First-principles data

[ωB97M-V/SMD//B3LYP-D4] reaction of HF with Si(OSiH3)F2–OSiH3 (model compound for SiO2) that cleaves the Si–O linkage in aqueous solution, with 4 extra explicit water molecules and 1 M etchant, via an associative route (remark: this method missed its lab check; in ωB97M-V/SMD it lies below a neighboring minimum, so is no barrier from that side): Gibbs energy ΔG of transition state 3 (hydrogen transfer step) with respect to infinitely separated reactants at 25 °C = 32.6 kJ/mol
[PBE0-D3(BJ)/SMD//B3LYP-D4] H3O⁺-mediated Si–N hydrolysis in the SiN_x cluster model Si(NH2)F2-NH2 in aqueous acid, with 3 extra explicit water molecules and 1 M etchant, via an associative route (remark: this method missed its lab check; in ωB97M-V/SMD it lies below a neighboring minimum, so is no barrier from that side): Gibbs energy ΔG of transition state 3 (hydrogen transfer step) with respect to infinitely separated reactants at 25 °C = -36.5 kJ/mol